Calculated properties

At the rev-vdW-DF2 level, the (010) Ni2Si surface (Pmmn) (thickness t = 5.6 Å) (remark: doubtful: it includes the strain energy of another functional's geometry) shows a surface formation energy of 2.12 J/m^2. According to r²SCAN, the (001) TaW4Mo surface (P21/m) (thickness t = 15.5 Å) has a surface formation energy of 3.42 J/m^2. At the PET-MAD-S 1.6 (machine-learned potential) level, the (100) La2Se3 surface (P21/m) (thickness t = 8.2 Å) shows a surface formation energy of 0.48 J/m^2. At the PET-OMat-S (machine-learned potential) level, the (110) MgVCo2 surface (P4/mmm) (thickness t = 8.1 Å) shows a surface formation energy of 1.89 J/m^2. According to HSE06, the (110) Pt3Pd2 surface (I4/mmm) (thickness t = 7.8 Å) (remark: doubtful: it includes the strain energy of another functional's geometry) has a surface formation energy of 1.77 J/m^2. At the OFR2 level, the (100) Ca2Hf3O8 surface (C2/m) (thickness t = 15.7 Å) (remark: doubtful: it includes the strain energy of another functional's geometry) shows a surface formation energy of 0.83 J/m^2. At the PET-OMat-S (machine-learned potential) level, the (100) Sr2Ni3 surface (Immm) (thickness t = 8.4 Å) shows a surface formation energy of 0.78 J/m^2. According to PET-OMAD-S (machine-learned potential), the (110) Mg4La2PtAg surface (Amm2) (thickness t = 9.7 Å) has a surface formation energy of 0.98 J/m^2. According to HSE12, the (100) RhAsP surface (P21) (thickness t = 16.2 Å) (remark: doubtful: it includes the strain energy of another functional's geometry) has a surface formation energy of 1.26 J/m^2. At the HSE06 level, the (10-10) Pd2Te3 surface (P-3m1) (thickness t = 14.2 Å) (remark: doubtful: it includes the strain energy of another functional's geometry) shows a surface formation energy of 0.27 J/m^2. According to PBEsol, the (11-20) KBiSe2 surface (R3m) (thickness t = 6.3 Å) has a surface formation energy of 0.49 J/m^2. According to PET-OMat-S (machine-learned potential), the (100) surface of MnFe2Ni3 (P4/nmm) (3.5 Å film) has a surface formation energy of 2.23 J/m^2. At the PBEsol level, the (110) K2Pd3Se4 surface (Fmmm) (thickness t = 8.2 Å) shows a surface formation energy of 0.78 J/m^2. According to r²SCAN, the (11-20) CsBrF6 surface (R-3m) (thickness t = 14.4 Å) has a surface formation energy of 0.12 J/m^2. According to PBEsol, the (100) YScSi surface (I4/mmm) (thickness t = 8.3 Å) has a surface formation energy of 1.43 J/m^2. At the HSE06 level, the (10-10) TiPdIn surface (P63/mmc) (thickness t = 8.0 Å) (remark: doubtful: it includes the strain energy of another functional's geometry) shows a surface formation energy of 1.77 J/m^2.